{"compound": "AgCrSe2", "space_group": "R3m", "system": "spins alternating (0001) planes", "method": "DFT (LDA)", "remark": "doubtful: it includes the strain energy of another functional's geometry", "total energy with respect to the ferromagnetically initialized calculation [meV per Cr atom]": -2.50}
{"compound": "HfTa3Cr2C6", "space_group": "C2", "system": "no spin", "method": "DFT-PBE", "remark": "doubtful: it includes the strain energy of another functional's geometry", "total energy with respect to the ferromagnetically initialized calculation [meV per Cr atom]": 268.5}